Q: What does r2SCAN+D3(BJ)-ATM give for a sheet of Li2RuBr6 (P-31m) (1 layer) (remark: doubtful: the run may have ended in a false, metastable or unconverged electronic or spin state)?
A: The cleavage energy E$_{cl}$ is 0.2 J m-2.

Task: estimate the rVV10 result for a free-standing 2D crystal of gallium monochloride (GaCl) (No. 12) (3 layers).
Answer: cleavage energy E$_{cl}$ 0.3 J m-2

Q: What does rVV10 give for a free-standing 2D crystal of TaNbAgS$_{4}$ (No. 156) (1 layer)?
A: The cleavage energy E$_{cl}$ is 0.5 J m-2.

Q: What does rVV10 give for a free-standing 2D crystal of ordered PtSe$_{1.5}$Te$_{0.5}$ (No. 6) (3 layers)?
A: The cleavage energy E$_{cl}$ is 0.6 J m-2.

Q: What does HSE06+D3 give for a free-standing 2D crystal of GaSe$_{2}$ (No. 2) (4 layers)?
A: The cleavage energy E$_{cl}$ is 0.2 J m-2.

Task: estimate the r2SCAN+rVV10 result for a sheet of PtS2 (Pbca) (3 layers).
Answer: cleavage energy E$_{cl}$ 0.4 J m-2

Q: What does r2SCAN+rVV10 give for a free-standing 2D crystal of Tl$_{2}$ReBr$_{6}$ (No. 12) (1 layer) (remark: not the ground state)?
A: The cleavage energy E$_{cl}$ is 0.2 J m-2.

Q: What does r2SCAN+D3(BJ) give for a sheet of CdCl2 (R-3m) (1 layer)?
A: The cleavage energy E$_{cl}$ is 0.2 J m-2.